Calculations on the Σ11 (995)/(-3 -3 13)[1-10] asymmetric tilt grain boundary in fcc Cu with LAK + Landauer transport (remark: the same calculation in r2SCAN missed its lab check; may depend on the cell's size; the boundary changed form in its last relaxation) yield a specific resistance of 0.160 fΩ m², a mean electron reflection probability (incident from the (995) grain) of 15.5 %, a mean electron reflection probability (incident from the (-3 -3 13) grain) of 15.2 % and a Landauer conductance per area of 0.9577 ×10¹⁵ S/m².
Calculations on the Σ3 [1-10] (441)/(225) asymmetrical tilt grain boundary in bcc tungsten with PBEsol + Landauer transport (remark: the same calculation in r2SCAN missed its lab check) yield a specific resistance of 1.43 fΩ m², a mean electron reflection probability (incident from the (441) grain) of 55.9 %, a mean electron reflection probability (incident from the (225) grain) of 57.4 % and a Landauer conductance per area of 0.3956 ×10¹⁵ S/m².
Calculations on the Σ19 (532)[-111] symmetric tilt grain boundary in CsCl-type RhAl with LAK + Landauer transport (remark: the same calculation in r2SCAN missed its lab check on pure metals' clean boundaries) yield a specific resistance of 3.56 fΩ m², a mean electron reflection probability of 59.5 % and a Landauer conductance per area of 0.1669 ×10¹⁵ S/m².
Calculations on the Si-terminated fluorite CoSi2(111) / 7 atomic planes of N-terminated rock-salt TaN(111) / Si-terminated fluorite CoSi2(111) junction (listed from the bottom up, matched at 9:13:9 surface cells, strained by up to 0.4%, each crystal's close-packed rows turned from the last one's by 14° then 14°, the two leads aligned) with LAK + Landauer transport (remark: the same calculation in r2SCAN missed its lab check on sharp joins of pure metals; an idealized interface; may not be converged) yield a specific resistance of 9.58 fΩ m², a mean electron reflection probability of 88.7 % and a Landauer conductance per area of 0.09256 ×10¹⁵ S/m².
With r²SCAN + Landauer transport, we obtain for the Σ7 (321)[-111] symmetric tilt grain boundary in fcc Rh (remark: this method missed its lab check) a specific resistance of 0.504 fΩ m², a mean electron reflection probability of 53.8 % and a Landauer conductance per area of 1.067 ×10¹⁵ S/m².
Calculations on the fcc Cu(111) / 1 atomic plane of rock-salt TiN(001) / fcc Cu(111) junction (listed from the bottom up, matched at 5:3:5 surface cells, strained by up to 2.3%, each crystal's close-packed rows turned from the last one's by 14° then 14°, the two leads aligned) with LAK + Landauer transport (remark: the same calculation in r2SCAN missed its lab check on sharp joins of pure metals; an idealized interface) yield a specific resistance of 0.889 fΩ m², a mean electron reflection probability of 49.9 % and a Landauer conductance per area of 0.5605 ×10¹⁵ S/m².
Calculations on the Σ9 (111)/(-1-15)[1-10] asymmetric tilt grain boundary in rock-salt TaC with LAK + Landauer transport (remark: the same calculation in r2SCAN missed its lab check on pure metals' clean boundaries; may not be converged) yield a specific resistance of 2.59 fΩ m², a mean electron reflection probability (incident from the (111) grain) of 75.2 %, a mean electron reflection probability (incident from the (-1-15) grain) of 72.1 % and a Landauer conductance per area of 0.2840 ×10¹⁵ S/m².
Calculations on the (22-43)[1-100] symmetric tilt grain boundary in hcp Ti with r²SCAN + Landauer transport (remark: this method missed its lab check; its magnetic state is unsure) yield a specific resistance of 3.27 fΩ m², a mean electron reflection probability of 66.8 % and a Landauer conductance per area of 0.2044 ×10¹⁵ S/m².
With LAK + Landauer transport, we obtain for the Σ3 [1-10] (55-1)/(117) asymmetrical tilt grain boundary in bcc molybdenum (remark: the same calculation in r2SCAN missed its lab check) a specific resistance of 0.943 fΩ m², a mean electron reflection probability (incident from the (55-1) grain) of 50.8 %, a mean electron reflection probability (incident from the (117) grain) of 53.6 % and a Landauer conductance per area of 0.5535 ×10¹⁵ S/m².
Calculations on the Σ5 (210)[001] symmetric tilt grain boundary in bcc Ta with PBEsol with spin–orbit coupling + Landauer transport (remark: the same calculation in r2SCAN missed its lab check; may include another fault beside the boundary; may depend on the cell's size) yield a specific resistance of 1.16 fΩ m², a mean electron reflection probability of 67.3 % and a Landauer conductance per area of 0.5821 ×10¹⁵ S/m².
Calculations on the Σ3 (44-5)/(-2-27)[1-10] asymmetric tilt grain boundary in fcc Ir with LAK + Landauer transport (remark: the same calculation in r2SCAN missed its lab check) yield a specific resistance of 0.585 fΩ m², a mean electron reflection probability (incident from the (44-5) grain) of 51.6 %, a mean electron reflection probability (incident from the (-2-27) grain) of 54.9 % and a Landauer conductance per area of 0.9094 ×10¹⁵ S/m².
Calculations on hcp Ru asymmetric GB, 57°, (6 -1 -5 -9)/(-2 5 -3 -11) with PBEsol + Landauer transport (remark: the same calculation in r2SCAN missed its lab check) yield a specific resistance of 0.688 fΩ m², a mean electron reflection probability (incident from the (6 -1 -5 -9) grain) of 53.8 %, a mean electron reflection probability (incident from the (-2 5 -3 -11) grain) of 55.1 % and a Landauer conductance per area of 0.7908 ×10¹⁵ S/m².
With LAK + Landauer transport, we obtain for the Σ3 (11-1)/(-1-15)[1-10] asymmetric tilt grain boundary in fcc Ag (remark: the same calculation in r2SCAN missed its lab check; a lower structure may exist; may depend on the cell's size; the boundary is a wide layer) a specific resistance of 0.137 fΩ m², a mean electron reflection probability of 10.6 % and a Landauer conductance per area of 0.7764 ×10¹⁵ S/m².
With LAK + Landauer transport, we obtain for the (3 3 10) symmetric tilt boundary with tilt axis [1-10] in C11b WSi2 (remark: the same calculation in r2SCAN missed its lab check on pure metals' clean boundaries; sensitive to the cell, as the crystal has few channels) a specific resistance of 9.88 fΩ m², a mean electron reflection probability of 59.1 % and a Landauer conductance per area of 0.05977 ×10¹⁵ S/m².
Calculations on the B20 CoSi(001) / about 10 Å of melt-quenched TaN / B20 CoSi(001) junction (the lowest in energy of 3 small samples, listed from the bottom up, close-packed rows parallel) with LDA + Landauer transport (remark: the same calculation in r2SCAN missed its lab check on sharp joins of pure metals; a learned potential made the glass; sensitive to the cell, as the crystal has few channels; its magnetic state is unsure) yield a specific resistance of 54.9 fΩ m², a mean electron reflection probability of 81.1 % and a Landauer conductance per area of 0.01478 ×10¹⁵ S/m².
With PBEsol + Landauer transport, we obtain for the Σ3 (7 7 -11)/(-5 -5 13)[1-10] asymmetric tilt grain boundary in fcc Al (remark: the same calculation in r2SCAN missed its lab check) a specific resistance of 0.257 fΩ m², a mean electron reflection probability (incident from the (7 7 -11) grain) of 27.1 %, a mean electron reflection probability (incident from the (-5 -5 13) grain) of 28.3 % and a Landauer conductance per area of 1.080 ×10¹⁵ S/m².
With PBEsol + Landauer transport, we obtain for the asymmetric 21.8° grain boundary (1 -5 3)/(1 -17 5) (Σ21) in CsCl-type RuAl (remark: the same calculation in r2SCAN missed its lab check on pure metals' clean boundaries; a lower structure may exist; a form of nearly equal energy has another resistance) a specific resistance of 1.32 fΩ m², a mean electron reflection probability (incident from the (1 -5 3) grain) of 64.4 %, a mean electron reflection probability (incident from the (1 -17 5) grain) of 63.0 % and a Landauer conductance per area of 0.4825 ×10¹⁵ S/m².
With r²SCAN + Landauer transport, we obtain for the (11-23) symmetric tilt grain boundary about the [1-100] axis in hcp Re (remark: this method missed its lab check) a specific resistance of 0.869 fΩ m², a mean electron reflection probability of 52.9 % and a Landauer conductance per area of 0.6095 ×10¹⁵ S/m².
With LAK + Landauer transport, we obtain for the bcc Nb(110) / fcc Cu(111) junction (listed from the bottom up, matched at 10:14 surface cells, strained by up to 1.6%, each crystal's close-packed rows turned from the last one's by 9°) (remark: the same calculation in r2SCAN missed its lab check; an idealized interface) a specific resistance of 0.766 fΩ m², a mean electron reflection probability (incident from the lower Nb) of 63.3 %, a mean electron reflection probability (incident from the upper Cu) of 39.8 % and a Landauer conductance per area of 0.6728 ×10¹⁵ S/m².
Calculations on the bcc Mo(110) / 15 atomic planes of Ta-terminated rock-salt TaN(111) / bcc Mo(110) junction (listed from the bottom up, matched at 6:5:6 surface cells, strained by up to 0.9%, each crystal's close-packed rows turned from the last one's by 19° then 19°) with LAK + Landauer transport (remark: the same calculation in r2SCAN missed its lab check on sharp joins of pure metals; an idealized interface; a layer is distorted or partly rebuilt) yield a specific resistance of 3.14 fΩ m², a mean electron reflection probability of 77.7 % and a Landauer conductance per area of 0.2476 ×10¹⁵ S/m².
With PBEsol + Landauer transport, we obtain for the hcp Ru(0001) / fcc Rh(111) junction (the lowest in energy of 3 small samples, listed from the bottom up, strained by up to 0.3%, close-packed rows parallel, with about 50% of the atoms exchanged at random between the two interfacial planes) (remark: the same calculation in r2SCAN missed its lab check on sharp joins of pure metals; the mixing is imposed, and needn't be stable) a specific resistance of 0.306 fΩ m², a mean electron reflection probability (incident from the lower Ru) of 28.7 %, a mean electron reflection probability (incident from the upper Rh) of 44.9 % and a Landauer conductance per area of 1.203 ×10¹⁵ S/m².
Calculations on the Σ13 (431)[-111] symmetric tilt grain boundary in CsCl-type NiAl with LAK + Landauer transport (remark: the same calculation in r2SCAN missed its lab check on pure metals' clean boundaries) yield a specific resistance of 0.905 fΩ m², a mean electron reflection probability of 48.5 % and a Landauer conductance per area of 0.5354 ×10¹⁵ S/m².
With PBEsol + Landauer transport, we obtain for the Ru(0001)/IrAl(110) junction between hcp Ru and CsCl-type IrAl (listed from the bottom up, matched at 10:5 surface cells, strained by up to 2.4%, close-packed rows parallel) (remark: the same calculation in r2SCAN missed its lab check on sharp joins of pure metals; an idealized interface) a specific resistance of 5.97 fΩ m², a mean electron reflection probability (incident from the lower Ru) of 92.3 %, a mean electron reflection probability (incident from the upper IrAl) of 60.8 % and a Landauer conductance per area of 0.1283 ×10¹⁵ S/m².
Calculations on the 70° asymmetrical (1 -1 0)//(5 -1 -12) boundary in C11b-structured MoSi2 with LAK + Landauer transport (remark: the same calculation in r2SCAN missed its lab check on pure metals' clean boundaries; sensitive to the cell, as the crystal has few channels) yield a specific resistance of 14.4 fΩ m², a mean electron reflection probability (incident from the (1 -1 0) grain) of 58.9 %, a mean electron reflection probability (incident from the (5 -1 -12) grain) of 64.5 % and a Landauer conductance per area of 0.04283 ×10¹⁵ S/m².
Calculations on the fcc Cu(111) / D019 Al3Y(0001) junction (listed from the bottom up, matched at 19:3 surface cells, strained by up to 0.5%, each crystal's close-packed rows turned from the last one's by 7°) with LAK + Landauer transport (remark: the same calculation in r2SCAN missed its lab check on sharp joins of pure metals; an idealized interface) yield a specific resistance of 1.13 fΩ m², a mean electron reflection probability (incident from the lower Cu) of 63.9 %, a mean electron reflection probability (incident from the upper Al3Y) of 27.1 % and a Landauer conductance per area of 0.4024 ×10¹⁵ S/m².
Calculations on the junction of (110)-oriented bcc Mo with (111)-oriented fcc Al (listed from the bottom up, strained by up to 1.7%, each crystal's close-packed rows turned from the last one's by 12°) with LAK + Landauer transport (remark: the same calculation in r2SCAN missed its lab check; an idealized interface) yield a specific resistance of 1.37 fΩ m², a mean electron reflection probability (incident from the lower Mo) of 58.8 %, a mean electron reflection probability (incident from the upper Al) of 66.5 % and a Landauer conductance per area of 0.4584 ×10¹⁵ S/m².
With PBEsol + Landauer transport, we obtain for the 28° (-5 5 -6)/(-1 1 -4) asymmetric grain boundary in θ-CuAl2 (remark: the same calculation in r2SCAN missed its lab check on pure metals' clean boundaries; may not be converged) a specific resistance of 1.16 fΩ m², a mean electron reflection probability (incident from the (-5 5 -6) grain) of 53.3 %, a mean electron reflection probability (incident from the (-1 1 -4) grain) of 57.2 % and a Landauer conductance per area of 0.4760 ×10¹⁵ S/m².
With PBEsol + Landauer transport, we obtain for the W/WO2/W trilayer of bcc W(110) and approximately 7 Å of WO2 quenched from the melt (the lowest in energy of 3 small samples, listed from the bottom up, close-packed rows parallel) (remark: the same calculation in r2SCAN missed its lab check on sharp joins of pure metals; a learned potential made the glass; the film has reacted with the leads) a specific resistance of 7.71 fΩ m², a mean electron reflection probability of 87.3 % and a Landauer conductance per area of 0.1131 ×10¹⁵ S/m².
With r²SCAN + Landauer transport, we obtain for the rock-salt TiN(001) / bcc Mo(110) junction (listed from the bottom up, matched at 5:7 surface cells, strained by up to 2.6%, each crystal's close-packed rows turned from the last one's by 9°) (remark: this method missed its lab check on sharp joins of pure metals; an idealized interface) a specific resistance of 1.01 fΩ m², a mean electron reflection probability (incident from the lower TiN) of 52.4 %, a mean electron reflection probability (incident from the upper Mo) of 55.9 % and a Landauer conductance per area of 0.5349 ×10¹⁵ S/m².
Calculations on a ~10 Å melt-quenched Ta2N barrier between hcp Ru(0001) contacts (the lowest in energy of 3 small samples, listed from the bottom up, close-packed rows parallel) with r²SCAN + Landauer transport (remark: this method missed its lab check on sharp joins of pure metals; a learned potential made the glass; the film is partly ordered) yield a specific resistance of 3.31 fΩ m², a mean electron reflection probability of 84.8 % and a Landauer conductance per area of 0.2567 ×10¹⁵ S/m².
With LAK + Landauer transport, we obtain for the Σ19 (331)[1-10] symmetric tilt grain boundary in fcc Au (remark: the same calculation in r2SCAN missed its lab check) a specific resistance of 0.288 fΩ m², a mean electron reflection probability of 20.4 % and a Landauer conductance per area of 0.7089 ×10¹⁵ S/m².
Calculations on the asymmetric 48.9° grain boundary (1 -4 0)/(-10 -2 7) (Σ51) in bcc Nb with LAK + Landauer transport (remark: the same calculation in r2SCAN missed its lab check; may depend on the cell's size; a form of nearly equal energy has another resistance) yield a specific resistance of 0.771 fΩ m², a mean electron reflection probability (incident from the (1 -4 0) grain) of 59.6 %, a mean electron reflection probability (incident from the (-10 -2 7) grain) of 58.6 % and a Landauer conductance per area of 0.7669 ×10¹⁵ S/m².